Compound; Symmetry; Functional; Result
CoIrSn4; P4/mmm, #123; r2SCAN; "ε″ (interband, 3 eV) 12; ε″ (interband, 5 eV) 14"
NiPS3; C2/m, #12; r2SCAN+rVV10; C46 -2.0 GPa
KScHBP2O9; P-1, #2; r2SCAN shifted to the HSE06 gap; "refractive index n (λ → ∞) 1.60; ε_inf 2.55; refractive index at 589 nm 1.61; long-wavelength refractive-index anisotropy 0.017; 589 nm birefringence 0.019; Vd 72"
Cr2(PO4)Br; P2_1/c, #14; r2SCAN+U; net magnetization 0.00 μB/atom